TiNbVIr(110) surface (F-43m, #216), 8.7 Å film by SOGGA (remark: doubtful: it includes the strain energy of another functional's geometry) -> surface energy 2.85 J/m2
Sc4Pd2NiZn (R-3m, #166), neutral Pd vacancy, 32-atom cell by r²SCAN -> DOS within ~0.4 eV of EF 0.688 states/eV per atom
Hg3CdSeSTe2 (Pm) by TM (remark: doubtful: it includes the strain energy of another functional's geometry) -> E_f -0.16 eV/atom
GdZnPO (R-3m, #166) by PBEsol+SOC -> largest local spin magnetic moment μ_spin 6.720 μ_B, maximum on-site orbital magnetic moment (absolute value) 0.027 μ_B
CsKC2(010) surface (Pnma, #62), 5.9 Å film by PET-MAD-S 1.6+D3(BJ) (machine-learned potential) -> surface energy 0.33 J/m2
2H-NbTe2, neutral native Te interstitial, 24-atom cell, Te-rich by rVV10 -> defect formation enthalpy ΔHf 2.13 eV
Cd5S4Se (I-4) by GGA-PBEsol -> effective mass of electrons 0.10 mₑ
GaAl4As5 (I-4m2) by PET-OMAD-S (machine-learned potential) -> E_f -0.41 eV/atom
CsYbS2(11-20) surface (R-3m, #166), 4.0 Å film by r²SCAN -> surface energy 0.38 J/m2
CaMgF4 (C2/c), (110) surface, 9.6 Å film by LDA (remark: doubtful: it includes the strain energy of another functional's geometry) -> surface energy 0.91 J/m2
CaNi2Ga2, (100) film, about 8 Å thick, with Li for the outermost Ca by GGA-PBEsol -> average nearest-neighbor distance 2.402 Å, thickness d from the bottommost to the topmost atom 6.243 Å, distance from a substituted site to the nearest host atom in the film 2.762 Å
Pt4Ag2Se3S3 (P3m1) by r²SCAN -> theoretical electronic band gap 0.37 eV
Pd2Sn4Sb (R-3m) by HSE (remark: doubtful: it includes the strain energy of another functional's geometry) -> E_f -0.31 eV/atom
Hf2Se3Te (C2/m, #12), neutral Se vacancy (site 1 of 3), 24-atom cell, from the pure elements by r2SCAN+D3(BJ) -> defect formation enthalpy ΔHf 4.30 eV
BiIn2SbTe6 (Cm) by PBEsol+D3(BJ) -> theoretical energy separation between the highest filled and lowest empty states 0.025 eV
SrAu10Zn2 (P-1, #2), neutral native Zn interstitial, 26-atom cell, from the pure elements by PET-OMat-S (machine-learned potential) -> defect formation enthalpy ΔHf 0.51 eV
Y5AsSb4(100) surface (I4/mmm, #139), 4.3 Å film by r²SCAN -> surface energy 0.97 J/m2
Ba3Mg2(101) surface (P4/mmm, #123), 16.8 Å film by HSE03 -> theoretical electronic band gap 0.00 eV
TiSi2 (P3212, #153), Ta atom occupying a Ti lattice site, 1 in 9 by GGA-PBEsol -> DOS within ~0.4 eV of EF 0.383 states/eV per atom
BaMgPF (P4/nmm), neutral P vacancy, 64-atom cell by B3PW91 -> theoretical largest spacing between adjacent energy levels near the Fermi level 1.698 eV, largest local spin magnetic moment μ_spin 0.009 μ_B
Na3MoCl6 (P-31c, #163), neutral Na vacancy (site 1 of 2), 40-atom cell, from the pure elements by HSE (remark: doubtful: it includes the strain energy of another functional's geometry) -> defect formation enthalpy ΔHf 3.69 eV
MgZn2P2(11-20) surface (P-3m1, #164), 3.9 Å film by HISS -> theoretical electronic band gap 2.47 eV
Fe3Co4Pt (I4/mmm), neutral Fe-on-Pt antisite, 32-atom cell by GGA-PBEsol -> largest displacement of a host atom 0.092 Å
Ti5In2 (C2/m, #12), Ga atom occupying an In lattice site, 1 in 8 by GGA-PBEsol -> substitutional energy -0.57 eV